Computed values

Calculations on a KNbO3(001) thin-film capacitor (polar tetragonal P4mm phase) with TiC(001) electrodes at zero bias (short circuit) (16 cation planes thick, ending in NbO2 below and KO above, rock-salt TiC strained to fit the film, abrupt single-domain model, polarized away from the top interface, planes counted from the interface that the polarization points away from) with r2SCAN+rVV10 (remark: not checked against measurements; the electrode is strained by up to 8.1%) yield a density of states at the Fermi level in cation plane 1 of 0.00040 per eV per cation, a density of states at the Fermi level in cation plane 2 of 0.0014 per eV per cation, a density of states at the Fermi level in cation plane 3 of 4.6e-05 per eV per cation, a density of states at the Fermi level in cation plane 4 of 0.0041 per eV per cation, a density of states at the Fermi level in cation plane 5 of 0.00013 per eV per cation and a density of states at the Fermi level in cation plane 6 of 0.015 per eV per cation.
With r2SCAN+rVV10, we obtain for a shorted PbZr0.5Ti0.5O3-based FeCAP (P4mm phase, (001) orientation) with Pt(001) electrodes (17 cation planes thick, ending in PbO, ordered alloy, fcc Pt strained to fit the film, abrupt single-domain model, planes counted from the interface that the polarization points away from) (remark: not checked against measurements) a density of states at the Fermi level in cation plane 1 of 0.15 per eV per cation, a density of states at the Fermi level in cation plane 2 of 0.024 per eV per cation, a density of states at the Fermi level in cation plane 3 of 0.0062 per eV per cation, a density of states at the Fermi level in cation plane 4 of 0.00092 per eV per cation, a density of states at the Fermi level in cation plane 5 of 0.00024 per eV per cation and a density of states at the Fermi level in cation plane 6 of 3.4e-05 per eV per cation.